First-principles data

transition-state theory on r2SCAN+rVV10 gives the etch step HCl(g) → Cl (on 1 Si) + H (on 1 N) (HCl splitting its H-Cl bond, starting over Si and N) on adsorbate-free β-Si₃N₄(10-10) (supercell cross-section 1.32 nm²) (remark: not checked against measurements; a barrierless path may exist) a log10 of the rate constant of crossing the barrier in s⁻¹ (from the adsorbed state, 25 °C) of 10.5, a log10 of the rate constant of crossing the barrier in s⁻¹ (from the adsorbed state, 250 °C) of 11.4 and a log10 of the rate constant of crossing the barrier in s⁻¹ (from the adsorbed state, 600 °C) of 11.8.